At the HISS level, LaRh2Zn5 (Immm) shows a DOS within ~0.4 eV of E_F of 0.364 states/eV per atom.
According to PBEsol, BaIn3Bi (I4mm) has a calculated band-gap energy of 0.0 eV.
According to rVV10, an atomically thin sheet of GdTe3 (Cmcm) (1 layer) has a calculated band-gap energy of 0.0 eV.
At the PET-MAD-S 1.6 (machine-learned potential) level, ordered BeSn0.5Si0.5Sb1.5As0.5 (P1) shows a B_0 of 59 GPa.
At the PBEsol+DMFT level, a neutral Te antisite on the vanadium site in V2Te3 (R-3c) (30-atom cell) shows a highest long-lived on-site d-electron moment in the paramagnetic (PM) phase of 2.328 μ_B and an instantaneous d-shell moment (maximum over sites) of 2.753 μ_B.
At the PBEsol level, W substituting for Ta (site 1 of 2) in Ta3Nb4 (I4/mmm) (1 in 15) shows a DOS within ~0.4 eV of E_F of 1.335 states/eV per atom.
According to v2-sregTM, Mg substituting for Pd in PdNiGe (P4/nmm) (1 in 8) has a DOS within ~0.4 eV of E_F of 0.389 states/eV per atom.
At the HSEsol level, a HfNb2Mo8(110) slab (C2/m) (9.3 Å film) (remark: doubtful: it includes the strain energy of another functional's geometry) shows a surface energy σ of 3.5 J/m2.